First-principles data

At the r²SCAN level, the (10-10) surface of Nb4TiS8 in #194 (outermost layer a half-occupied layer of Nb, subsurface 2 S, 2 S, TiNb2, 2 S, 2 S, 2 Nb and 2 S) shows an on-site magnetic moment μ of the outermost Ti atoms of 0.12 μ_B. At the r²SCAN level, a pair made of substitutional carbon and interstitial sodium in diamond cubic Si (remark: the host may rearrange around C_Si–Na_i(0)) shows a metastable (0/+) level relative to the valence band maximum of 0.72 eV.